Within r²SCAN+rVV10, AlMe3 adsorbed on fluorinated wurtzite ZnO(10-10), with 11.9 F per nm² (coverage 0.75 per nm², intact) (remark: the surface is metastable, as it has a lower form; a bond of the surface opens) is found to have a closest bonding distance of adsorbate C to surface Zn of 1.99 Å, a closest bonding distance of adsorbate Al to surface F of 1.78 Å and a largest-magnitude change in Al-C bond length on adsorption (signed) of 0.297 Å.